Simulation summary

Zr2Si in I4/mmm, no. 139, (100) slab, 3.9 Å thick | SG4 | electron work function 3.49 eV
Ag8Ni in I4/mmm, no. 139, point defect H_i^{×}, 27-atom simulation cell | PBEsol | DOS near EF (about ±0.4 eV) 0.334 states/eV per atom
Co2Ir in C2/m, no. 12, (100) slab, 8.9 Å thick | r2SCAN | electron work function 4.91 eV
Mg4Co in C2/c, (001) surface, 11.7 Å film | r2SCAN | calculated energy gap 0.00 eV